Within r2SCAN+rVV10, the band of the bend of OH bonded to Si (mixed with the Si-O stretch of OH bonded to Si; motion of the slab's own bonds; one mode per cell) at the reacting site before the step O-H* + Si(nPr)Cl3 → O-Si(nPr)Cl2* + HCl on α-cristobalite SiO2(101) with 4.9 single silanols per nm² (1.6 nm² cell) (remark: not checked against measurements) is found to have an infrared intensity (per cell, field normal to the surface) of 2.2 km/mol.